DFT results

formula	system	functional	remark	result
cleavage of iodine from surface-bound SiI2N(CH3)2, with SiIN(CH3)2 and I both staying adsorbed, on C54-TiSi2(111) terminated by silicon	-	RPBE//rev-vdW-DF2	not checked against measurements	reaction energy (each species adsorbed separately) -0.16 eV
reaction Ru(EtCp)(dmpd)* + H* → Ru(dmpd)* + EtCpH* on Ru(10-15)	EtCpH: 1-ethylcyclopentadiene, dmpd: 2,4-dimethylpentadienyl	r2SCAN+rVV10//rev-vdW-DF2	this method puts whole depositions too far uphill	reaction energy (each species adsorbed separately) -1.52 eV
amorphous SiO2 with 4.1 OH per nm²	reaction [CH3O3S]* + HfCl4 → Cl* + [CH3O3S]HfCl3 at a full inhibitor layer of methanesulfonic acid (bound by MeSO3H + OH* → CH3SO3* + H2O; 3.4 per nm²), less one molecule per cell,, 1.45 nm² cell	ωB97M-V//r2SCAN+rVV10	not checked against measurements; one patch of a glass that a learned potential made; the separated products may be too high; the slab has a lower form	reaction energy (from the separated reactants to the separated products) 0.26 eV
clean Cu(111)	reaction RuO4 → RuO3* + O* at a full inhibitor layer of diethyl sulfide (bound by Et2S → C4H9S* + ½ H2; 2.7 per nm²), less one molecule per cell,, cell footprint 1.48 nm²	rev-vdW-DF2//r2SCAN+rVV10	not checked against measurements	reaction energy (from the separated reactants to the adsorbed products) -2.42 eV
reaction Ti(CH3CH(CH2)CH3)Cl3* → Ti(CH3C(CH2)CH3)Cl3* + H* on Al-terminated γ-TiAl(110)	-	optB88-vdW//rev-vdW-DF2	this method puts whole depositions too far uphill	reaction energy (each species adsorbed separately) 0.18 eV
reaction Al(acac)(CH3)* → Al(acac)* + CH3* on Co(0001)	acac: acetylacetonate	optB88-vdW//rev-vdW-DF2	this method puts whole depositions too far uphill	reaction energy (each species adsorbed separately) 0.05 eV
MoOI3(a) → MoI3(a) + O(a) on the Si-terminated (110) face of Mo3Si	-	optB88-vdW//rev-vdW-DF2	this method puts whole depositions too far uphill	reaction energy (each species adsorbed separately) -0.13 eV
the reaction TiH(NH2)Cl* → TiH(NH2)* + Cl* on N/Ti-terminated TiN(100)	-	optB88-vdW//rev-vdW-DF2	this method puts whole depositions too far uphill	reaction energy (each species adsorbed separately) 1.05 eV
reaction Ta(N(CH3)2)5* → Ta(CH3NCH2)(N(CH3)2)4* + H* on N-terminated ε-TaN(10-11)	-	RPBE//rev-vdW-DF2	this method puts whole depositions too far uphill	reaction energy (each species adsorbed separately) -1.27 eV
organosilicate glass (SiCOH) with one methyl group to each Si (modelled as Si22C22O33H66)	reaction Si-CH3 + HF → Si-F + CH4 of one molecule with one Si-CH3 bond, at one 1.86 Å bond picked for a low transition state, with the attacked Si bonded to 2 O and 2 C, and the leaving C to 3 H and 1 Si at angles of 110°, 111° and 112° to the bond	r2SCAN on r2SCAN+rVV10 geometries	the same calculation in r2SCAN+rVV10 missed its lab check on reaction energies; the glass is a bond-switching model	reaction energy (from the free gas and the empty glass, with the by-product removed to the gas, negative if favourable) -1.79 eV
conversion of adsorbed N2H4 and adsorbed bromine into adsorbed NH2NH and adsorbed HBr on W(110)	-	RPBE//rev-vdW-DF2	not checked against measurements	reaction energy (each species adsorbed separately) 1.12 eV
amorphous TiO2 film surface with an areal OH density of 4.1/nm²	reaction O-[C3H9Si]* + Ti(NMe2)4 → O-Ti(NMe2)3* + [C3H9Si]NMe2 (Ti(NMe2)4 = tetrakis(dimethylamido)titanium) at a full inhibitor layer of (dimethylamino)trimethylsilane (bound by SiMe3(NMe2) + H* → SiC3H9* + C2H7N; 3.4 per nm²), cell footprint 1.46 nm²	r2SCAN+rVV10	not checked against measurements; one patch of a glass that a learned potential made	reaction energy (from the separated reactants to the adsorbed products) 0.25 eV
SiClCH3* → CH3* + SiCl* over the Si-terminated (011) facet of PtSi (b < a < c)	-	RPBE//rev-vdW-DF2	not checked against measurements	reaction energy (each species adsorbed separately) -0.54 eV
amorphous Al2O3 with 7.2 OH per nm²	reaction C4H7O2* + H* → nPrCOOH at a full inhibitor layer of butanoic acid (bound by nPrCOOH + OH* → C4H7O2* + H2O; 4.5 per nm²), 1.11 nm² cell	rev-vdW-DF2//r2SCAN+rVV10	r2SCAN+rVV10 missed its lab check on layers' densities and losses; one patch of a glass that a learned potential made; other bonds change too; the slab has a lower form	reaction energy (to the separated products) 2.35 eV; desorption energy of the gaseous product 1.39 eV
the reaction PH2* → PH* + H* on Al/Ir-terminated IrAl(110)	-	RPBE//rev-vdW-DF2	not checked against measurements	reaction energy (each species adsorbed separately) -0.04 eV
the reaction Al(CH3CH(CH2)CH3)2* + Co(tmeda)Cl2* → Al(CH3CH(CH2)CH3)2Cl* + Co(tmeda)Cl* on Al/Co-terminated CoAl(110)	tmeda: tetramethylethylenediamine	r2SCAN+rVV10//rev-vdW-DF2	this method puts whole depositions too far uphill; the energy of spin polarization is rev-vdW-DF2's; the slab's lower magnetic state isn't used	reaction energy (each species adsorbed separately) -0.70 eV
otherwise clean Si(001)-2×1, with one P atom just under the site	reaction Cl* + H* → HCl(g) (recombinative desorption) at the two atoms of one dimer (Si-Cl and Si-H), 2.36 nm² cell	rev-vdW-DF2//r2SCAN+rVV10	not checked against measurements	reaction energy (to the separated products) 2.66 eV
AlH(CH3)2I* → AlH(CH3)I* + CH3* on Al-terminated θ-CuAl2(001)	-	RPBE//rev-vdW-DF2	this method puts whole depositions too far uphill	reaction energy (each species adsorbed separately) -0.17 eV
reaction Si2H6* → 2 SiH3* on Si-terminated hexagonal MoSi2(10-11)	-	RPBE//rev-vdW-DF2	not checked against measurements	reaction energy (each species adsorbed separately) -0.85 eV
surface reaction Ru(CH3CH(CH2)CH3)Cl3(ads) → RuCl3(ads) + CH3CH(CH2)CH3(ads) on Al-terminated RuAl(100)	-	rev-vdW-DF2	this method puts whole depositions too far uphill; a bond is so stretched that an adsorbate may be little more than its pieces	reaction energy (each species adsorbed separately) 0.32 eV
dissociation of SiH3OC(CH3)(CHC(CH3)(O))* into acac* and SiH3* on Si-terminated NiSi2(111)	acac: acetylacetonate	RPBE//rev-vdW-DF2	not checked against measurements; a lower, chelated state may have been missed	reaction energy (each species adsorbed separately) -0.29 eV
the reaction cyclo[C(CH3)(O)CHCHCHCH]* → (MeCp)* + O* on Ir(111)	-	optB88-vdW//rev-vdW-DF2	not checked against measurements	reaction energy (each species adsorbed separately) -0.38 eV
the reaction Mo(NH2)I3* → MoI3* + NH2* on Mo/N-terminated β-Mo2N(001)	-	optB88-vdW//rev-vdW-DF2	this method puts whole depositions too far uphill; the program warned about an electronic state; close to its periodic image, so may depend on the cell's size	reaction energy (each species adsorbed separately) 0.86 eV
amorphous HfO2 film surface with an areal OH density of 6.7/nm²	reaction O-H* + HfCp(NMe2)3 → O-Hf(C5H5)(NMe2)2* + HNMe2 (HfCp(NMe2)3 = (cyclopentadienyl)tris(dimethylamido)hafnium) at a full inhibitor layer of acetylacetone (enol) (bound by Hacac + OH* → C5H7O2* + H2O; 3.3 per nm²), cell footprint 1.19 nm²	rev-vdW-DF2//r2SCAN+rVV10	not checked against measurements; a surface atom is drawn up, over an unknown barrier; one patch of a glass that a learned potential made	reaction energy (from the separated reactants to the adsorbed products) 0.66 eV; reaction energy (from the separated reactants to the separated products) 0.74 eV